Calculated properties

[LDA] magnesium zinc telluride MgZn3Te4 (P3m1, no. 156) (remark: doubtful: it includes the strain energy of another functional's geometry): formation energy = -0.35 eV per atom
[r²SCAN] Ni3Si4 (R-3m): formation energy = -0.37 eV per atom
[r²SCAN] molybdenum tungsten aluminum oxide Mo2WAl3O12 (C2/m, no. 12): formation energy = -2.68 eV per atom
[PBEsol] ZrTa2WC4 (C2/m): formation energy = -0.56 eV per atom
[r²SCAN] magnesium gold indium germanide Mg3Au2InGe3 (Cm, no. 8) (remark: doubtful: it includes the strain energy of another functional's geometry): formation energy = -0.21 eV per atom
[LDA] magnesium gallium arsenide MgGaAs (C2, no. 5) (remark: doubtful: it includes the strain energy of another functional's geometry): formation energy = -0.33 eV per atom
[r²SCAN] intermetallic IrAu8 (I4/mmm, no. 139): formation energy = 0.16 eV per atom
[PBEsol] GeOZr3 (Cmcm, no. 63): formation energy = -1.60 eV per atom
[r²SCAN+rVV10] K2MgSnS4 (I-42m): formation energy = -1.30 eV per atom
[optB88-vdW] gallium aluminum antimonide GaAlSb2 (Pca21, no. 29) (remark: doubtful: it includes the strain energy of another functional's geometry): formation energy = -0.10 eV per atom
[r²SCAN] AgAu2Ba3Mg6Pt3 (Fmm2, no. 42): formation energy = -0.67 eV per atom
[HSE06] intermetallic Sc2PtRh7In6 (Pm, no. 6): formation energy = -0.87 eV per atom